First-principles data

r2SCAN + T-matrix and Boltzmann transport run on zinc telluride, As incorporated on the Zn sublattice (As_Zn), net charge +1 per defect, number density 1 x 10^20/cm^3, scattering by free charge carriers excluded (remark: this method missed its lab check on dopants that give free carriers; the defect's scattering is probably a little low) finished: κ_lat at 300 K with the defect modeled as a pure force-constant perturbation = 8.86 W m⁻¹ K⁻¹